formula  symmetry  system  theory  remark  result
LiCuNb₂Se₆  No. 146  -  OFR2  doubtful: it includes the strain energy of another functional's geometry  E_f -0.71 eV per atom
Ag₄Cu (110) surface  No. 87  13.4 Å thick film  MEAM (force field)  -  surface energy σ 1.01 J/m2